Computed values

When L21 Au2ZrIn(1 1 0) is calculated with r²SCAN+rVV10, the surface energy per unit area is 1.41 J/m2.

We ran r2SCAN meta-GGA on tetragonal FeBe12 (I4/mmm) and found that its shear modulus G is 126 GPa and its Young's modulus E is 280 GPa.

We ran r2SCAN meta-GGA on monoclinic SrCa3O4 (C2/m) and found that its density is 3.86 g/cm³, its energy above the lowest-energy combination of other phases is 24 meV/atom and its cohesive energy E_c is 5.56 eV/atom.

When monoclinic Nb2Cr2C3(2 0 1) (C2/m) is calculated with r²SCAN+rVV10, the surface energy per unit area is 2.31 J/m2.

When Sr4Ca11TiO16 (I4/mmm) is calculated with r²SCAN0, the theoretical E_g is 2.97 eV.

We ran r2SCAN meta-GGA on tetragonal AgCuZnSiTe4(1 0 2) (I-4) and found that its surface energy per unit area is 0.39 J/m2.

We ran r2SCAN meta-GGA on tetragonal TaGa (P4/mmm) and found that its V/N is 16.3 Å^3/atom.

When a neutral C vacancy in monoclinic Zr2V2C3 (C2/m) is calculated with r2SCAN meta-GGA, the change in net spin moment caused by a single vacancy is 0.00 μ_B.

We ran r²SCAN+rVV10 on CdBeS2 (Pna21) and found that its V/N is 18.9 Å^3/atom.

When maxwellite-type NaFe(SO4)F is calculated with r²SCAN+U, the net magnetic moment μ is 0.00 μ_B/atom.

When orthorhombic Y5Pd2Te2 (Cmce) is calculated with r²SCAN+rVV10, the density is 6.44 g/cm³, the energy above the lowest-energy combination of other phases is 21 meV/atom, the cohesive energy E_c is 5.06 eV/atom and the electronic density of states at the Fermi level N(E_F) is 0.84 per eV per atom.

When Y4ThN5 (I4/m) is calculated with r²SCAN+rVV10, the V/N is 15.1 Å^3/atom.